DFT results

When orthorhombic EuSe2 in Fddd, orthorhombic is calculated with r2SCAN+U, the divalent-to-trivalent valence transition energy is 0.58 eV per ion and the volume reduction of the trivalent state relative to the divalent state is 6.2 %.

When K2NiF4-type Eu2TiO4 is calculated with r2SCAN+U, the divalent-to-trivalent valence transition energy is 1.54 eV per ion and the volume reduction of the trivalent state relative to the divalent state is 2.8 %.

When LiEu3N2 in R-3m is calculated with r2SCAN+U, the divalent-to-trivalent valence transition energy is 0.01 eV per ion and the volume reduction of the trivalent state relative to the divalent state is 12.5 %.

We ran r2SCAN+U on rhombohedral PbEuSe2 in R-3m, rhombohedral and found that its divalent-to-trivalent valence transition energy is 2.06 eV per ion and its volume reduction of the trivalent state relative to the divalent state is 5.1 %.

When tetragonal EuRhAsH in P4/nmm, tetragonal is calculated with r2SCAN+U, the divalent-to-trivalent valence transition energy is 0.69 eV per ion and the volume reduction of the trivalent state relative to the divalent state is 10.6 %.

When trigonal EuZn2As2 in P-3m1, trigonal is calculated with r2SCAN+U, the divalent-to-trivalent valence transition energy is 1.50 eV per ion and the volume reduction of the trivalent state relative to the divalent state is 4.9 %.

When tetragonal LaSmSb in I4/mmm, tetragonal is calculated with r2SCAN+U, the divalent-to-trivalent valence transition energy is 0.02 eV per ion and the volume reduction of the trivalent state relative to the divalent state is 10.9 %.

We ran r2SCAN+U on monoclinic Ca3EuN2I2 in Pm, monoclinic and found that its divalent-to-trivalent valence transition energy is 1.25 eV per ion and its volume reduction of the trivalent state relative to the divalent state is 3.2 %.

When Eu2Pd5AuH in Amm2 is calculated with r2SCAN+U, the divalent-to-trivalent valence transition energy is -0.09 eV per ion and the volume reduction of the trivalent state relative to the divalent state is 3.7 %.

We ran r2SCAN+U on tetragonal Ca2Eu2Sb2O in I4/mmm, tetragonal and found that its divalent-to-trivalent valence transition energy is 1.14 eV per ion and its volume reduction of the trivalent state relative to the divalent state is 5.2 %.

We ran r2SCAN+U on tetragonal Ba2EuO2I2 in I4/mmm, tetragonal and found that its divalent-to-trivalent valence transition energy is 1.14 eV per ion and its volume reduction of the trivalent state relative to the divalent state is 3.1 %.

We ran r2SCAN+U on rhombohedral CaEu4N3 in R3m, rhombohedral and found that its divalent-to-trivalent valence transition energy is 0.05 eV per ion and its volume reduction of the trivalent state relative to the divalent state is 13.4 %.

We ran r2SCAN+U on tetragonal EuRhH2 in P4/mmm, tetragonal and found that its divalent-to-trivalent valence transition energy is 0.73 eV per ion and its volume reduction of the trivalent state relative to the divalent state is 6.4 %.

We ran r2SCAN+U on tetragonal EuCrO2 in P4/mmm, tetragonal and found that its divalent-to-trivalent valence transition energy is 0.63 eV per ion and its volume reduction of the trivalent state relative to the divalent state is 6.3 %.

When tetragonal Eu2Zn2Sb2O in P-4m2, tetragonal is calculated with r2SCAN+U, the divalent-to-trivalent valence transition energy is 0.90 eV per ion and the volume reduction of the trivalent state relative to the divalent state is 6.4 %.

We ran r2SCAN+U on NaCl-type YbS and found that its divalent-to-trivalent valence transition energy is 1.10 eV per ion and its volume reduction of the trivalent state relative to the divalent state is 13.6 %.

When trigonal Li2NdTe2 in P-3m1, trigonal is calculated with r2SCAN+U, the divalent-to-trivalent valence transition energy is -0.16 eV per ion and the volume reduction of the trivalent state relative to the divalent state is 8.8 %.

When orthorhombic Yb2NiGa in Amm2, orthorhombic is calculated with r2SCAN+U, the divalent-to-trivalent valence transition energy is 0.16 eV per ion and the volume reduction of the trivalent state relative to the divalent state is 12.2 %.

When Ca2EuO3 in P-3m1 is calculated with r2SCAN+U, the divalent-to-trivalent valence transition energy is 0.98 eV per ion and the volume reduction of the trivalent state relative to the divalent state is 4.3 %.

When orthorhombic Yb2TiS4 in Cmmm, orthorhombic is calculated with r2SCAN+U, the divalent-to-trivalent valence transition energy is 0.24 eV per ion and the volume reduction of the trivalent state relative to the divalent state is 8.0 %.

When tetragonal EuNiO2 in P4/mmm, tetragonal is calculated with r2SCAN+U, the divalent-to-trivalent valence transition energy is -0.41 eV per ion and the volume reduction of the trivalent state relative to the divalent state is 5.6 %.

When tetragonal SmGa2Al2 in I4/mmm, tetragonal is calculated with r2SCAN+U, the divalent-to-trivalent valence transition energy is -0.19 eV per ion and the volume reduction of the trivalent state relative to the divalent state is 5.3 %.

We ran r2SCAN+U on monoclinic Ca3EuN2H2 in Pm, monoclinic and found that its divalent-to-trivalent valence transition energy is 0.67 eV per ion and its volume reduction of the trivalent state relative to the divalent state is 4.6 %.

When hexagonal CaEuAs2 in P6_3/mmc, hexagonal is calculated with r2SCAN+U, the divalent-to-trivalent valence transition energy is 0.61 eV per ion and the volume reduction of the trivalent state relative to the divalent state is 5.1 %.